Calculated properties

bare TiN(100), bis(ethylcyclopentadienyl)ruthenium adsorbed on a full inhibitor layer of 1,3-diisopropylimidazol-2-ylidene (bound by IiPr → C9H15N2* + ½ H2; 1.7 per nm²), less one molecule per cell,, 1.78 nm² cell, gas at 10 Pa
functional: transition-state theory on rev-vdW-DF2//r²SCAN+rVV10
remark: not checked against measurements; its electronic state is in doubt; with estimated vibrations
log₁₀ of the equilibrium fractional surface coverage of the undissociated molecule at 250 °C, reactions excluded: -5.7

clean (111) facet of Cu, bis(ethylcyclopentadienyl)ruthenium adsorbed on a full inhibitor layer of 1-hexene (bound by BuCHCH2 → C6H11* + ½ H2; 2.7 per nm²), less one molecule per cell,, surface cell area 1.48 nm², p = 10 Pa
functional: transition-state theory on rev-vdW-DF2//r²SCAN+rVV10
remark: not checked against measurements; the inhibitors move aside, over an unknown barrier; with estimated vibrations
log₁₀ of the equilibrium fractional surface coverage of the undissociated molecule at 250 °C, reactions excluded: -5.2

clean (110) facet of Mo, Mo(CO)6 adsorbed on a full inhibitor layer of iodoethane (bound by EtI → C2H5* + I*; 2.6 per nm²), less one molecule per cell,, surface cell area 1.54 nm², p = 10 Pa
functional: transition-state theory on r²SCAN+rVV10
remark: not checked against measurements; it binds more strongly between the inhibitors; with estimated vibrations
log₁₀ of the equilibrium fractional surface coverage of the undissociated molecule at 250 °C, reactions excluded: -8.9

bare Ir(111), tricarbonyl(trimethylenemethane)ruthenium adsorbed on a full inhibitor layer of (dimethylamino)trimethylsilane (bound by SiMe3(NMe2) → SiC5H14N* + ½ H2; 1.9 per nm²), 1.59 nm² cell, gas at 10 Pa
functional: transition-state theory on optB88-vdW//r²SCAN+rVV10
remark: not checked against measurements; it binds more strongly between the inhibitors; rates may be too high at low temperature; with estimated vibrations
log₁₀ of the equilibrium fractional surface coverage of the undissociated molecule at 250 °C, reactions excluded: -7.1

a-SiO₂ with a surface OH coverage of 4.1 per nm², HfCl4 adsorbed on a full inhibitor layer of benzoic acid (bound by PhCOOH + OH* → C7H5O2* + H2O; 3.4 per nm²), surface cell area 1.45 nm², p = 10 Pa
functional: transition-state theory on r²SCAN+rVV10
remark: not checked against measurements; one patch of a glass that a learned potential made; the slab has a lower form; with estimated vibrations
log₁₀ of the equilibrium fractional surface coverage of the undissociated molecule at 250 °C, reactions excluded: -4.0

hydroxylated wurtzite ZnO(0001), with 5.6 bridging OH per nm², tricarbonyl(2,3-dimethylbutadiene)ruthenium adsorbed, 1.08 nm² cell, gas at 10 Pa
functional: transition-state theory on HSE06-D3(BJ)//r²SCAN+rVV10
remark: not checked against measurements; a lower, reacted state exists; the polar slab has an unscreened field
log₁₀ of the equilibrium fractional surface coverage of the undissociated molecule at 250 °C, reactions excluded: -6.4

bare W(110), H2 adsorbed on a full inhibitor layer of (dimethylamino)trimethylsilane (bound by SiMe3(NMe2) → SiC5H14N* + ½ H2; 2.0 per nm²), 1.48 nm² cell, gas at 10 Pa
functional: transition-state theory on rev-vdW-DF2//r²SCAN+rVV10
remark: r2SCAN+rVV10 missed its lab check on layers' densities and losses
log₁₀ of the equilibrium fractional surface coverage of the undissociated molecule at 250 °C, reactions excluded: -6.8

Co(0001), with a full layer of H in fcc hollows, Mo(CO)6 adsorbed, 0.84 nm² cell, gas at 10 Pa
functional: transition-state theory on rev-vdW-DF2//r²SCAN+rVV10
remark: not checked against measurements; another reaction may be faster
log₁₀ of the equilibrium fractional surface coverage of the undissociated molecule at 250 °C, reactions excluded: -9.9

wurtzite CoO(0001) with 5.7 bridging OH per nm² (a model of cobalt's native oxide), tetrakis(dimethylamido)hafnium adsorbed on a full inhibitor layer of bis(dimethylamino)dimethylsilane (bound by SiMe2(NMe2)2 + H* → SiC4H12N* + C2H7N; 2.8 per nm²), 1.40 nm² cell, gas at 10 Pa
functional: transition-state theory on optB88-vdW//r²SCAN+rVV10
remark: not checked against measurements; this method nearly closes the oxide's gap; with estimated vibrations
log₁₀ of the equilibrium fractional surface coverage of the undissociated molecule at 250 °C, reactions excluded: -7.9

amorphous HfO₂ bearing 6.7 fluorine atoms per square nanometer, bis(ethylcyclopentadienyl)ruthenium adsorbed on a full inhibitor layer of aniline (bound by aniline → aniline*; 3.3 per nm²), surface cell area 1.19 nm², p = 10 Pa
functional: transition-state theory on HSE06-D3(BJ)//r²SCAN+rVV10
remark: not checked against measurements; one patch of a glass that a learned potential made; the slab has a lower form; with estimated vibrations
log₁₀ of the equilibrium fractional surface coverage of the undissociated molecule at 250 °C, reactions excluded: -6.6

hydroxylated monoclinic ZrO2(-111), with 4.5 bridging OH per nm², H2O adsorbed on a full inhibitor layer of ethanol (bound by EtOH + OH* → C2H5O* + H2O; 4.5 per nm²), 1.33 nm² cell, gas at 10 Pa
functional: transition-state theory on optB88-vdW//r²SCAN+rVV10
remark: r2SCAN+rVV10 missed its lab check on layers' densities and losses
log₁₀ of the equilibrium fractional surface coverage of the undissociated molecule at 250 °C, reactions excluded: -1.9

clean (0001) facet of Ru, HfCl4 adsorbed on a full inhibitor layer of 1-hexene (bound by BuCHCH2 → C6H11* + ½ H2; 4.4 per nm²), less one molecule per cell,, surface cell area 1.57 nm², p = 10 Pa
functional: transition-state theory on r²SCAN+rVV10
remark: not checked against measurements; it binds more strongly between the inhibitors; rates may be too high at low temperature; with estimated vibrations
log₁₀ of the equilibrium fractional surface coverage of the undissociated molecule at 250 °C, reactions excluded: -6.4

amorphous Al₂O₃ bearing 7.2 fluorine atoms per square nanometer, bis(ethylcyclopentadienyl)ruthenium adsorbed on a full inhibitor layer of aniline (bound by aniline → aniline*; 0.9 per nm²), surface cell area 1.11 nm², p = 10 Pa
functional: transition-state theory on HSE06-D3(BJ)//r²SCAN+rVV10
remark: not checked against measurements; one patch of a glass that a learned potential made; the slab has a lower form; with estimated vibrations
log₁₀ of the equilibrium fractional surface coverage of the undissociated molecule at 250 °C, reactions excluded: -5.6

bare cubic TaN(100), distorted, tetrakis(dimethylamido)hafnium adsorbed on a full inhibitor layer of 3-hexyne (bound by hexyne → C6H9* + ½ H2; 3.2 per nm²), less one molecule per cell,, 1.54 nm² cell, gas at 10 Pa
functional: transition-state theory on optB88-vdW//r²SCAN+rVV10
remark: not checked against measurements; its electronic state is in doubt; the ideal slab's distortion is peculiar to this cell; with estimated vibrations
log₁₀ of the equilibrium fractional surface coverage of the undissociated molecule at 250 °C, reactions excluded: -4.2

Si(110), with one H on each top Si atom, Si3H8 adsorbed, 1.25 nm² cell, gas at 10 Pa
functional: transition-state theory on r²SCAN+rVV10
remark: not checked against measurements
log₁₀ of the equilibrium fractional surface coverage of the undissociated molecule at 250 °C, reactions excluded: -9.8

NH₂/NH-terminated amorphous Si₃N₄ (4.3 NH₂/nm², 4.3 NH/nm²), Mo(CO)6 adsorbed on a full inhibitor layer of octylphosphonic acid (bound by OctPO3H2 + NH2* → PC8H18O3* + NH3; 4.3 per nm²), less one molecule per cell,, surface cell area 1.16 nm², p = 10 Pa
functional: transition-state theory on HSE06-D3(BJ)//r²SCAN+rVV10
remark: not checked against measurements; one patch of a glass that a learned potential made; the reference layer relaxed to a lower form; the slab has a lower form; with estimated vibrations
log₁₀ of the equilibrium fractional surface coverage of the undissociated molecule at 250 °C, reactions excluded: -8.3

amorphous WO₃ with 4.1 OH/nm² (model of the native oxide on W), HfCl4 adsorbed on a full inhibitor layer of trimethoxy(propyl)silane (bound by Si(nPr)(OMe)3 + H* → SiC5H13O2* + CH4O; 2.0 per nm²), surface cell area 1.46 nm², p = 10 Pa
functional: transition-state theory on r²SCAN+rVV10
remark: not checked against measurements; one patch of a glass that a learned potential made; with estimated vibrations
log₁₀ of the equilibrium fractional surface coverage of the undissociated molecule at 250 °C, reactions excluded: -4.9

bare β-Mo2N(001), HfCl4 adsorbed, surface cell area 1.44 nm², p = 10 Pa
functional: transition-state theory on rev-vdW-DF2//r²SCAN+rVV10
remark: not checked against measurements; its electronic state is in doubt; r2SCAN+rVV10's magnetism here may be an artefact; the slab has a lower form
log₁₀ of the equilibrium fractional surface coverage of the undissociated molecule at 250 °C, reactions excluded: 0.0

amorphous Si2N2O with 1.7 NH2, 3.4 OH and 3.4 NH per nm², (1-ethyl-1,4-cyclohexadiene)(ethylbenzene)ruthenium adsorbed, 1.18 nm² cell, gas at 10 Pa
functional: transition-state theory on rev-vdW-DF2//r²SCAN+rVV10
remark: not checked against measurements; one patch of a glass that a learned potential made; the slab has a lower form
log₁₀ of the equilibrium fractional surface coverage of the undissociated molecule at 250 °C, reactions excluded: -7.2